Within r2SCAN with HSE06 band edges, O vacancy in CaSi(BO3)2 [R-3] (in the growth that favours it most) is found to have a defect formation energy at mid-gap of 1.82 eV.